First-principles data

With r2SCAN, we obtain for hexagonal Er3Re2Si3 in P6_3/mcm, hexagonal a volume of 17.8 Å³/atom.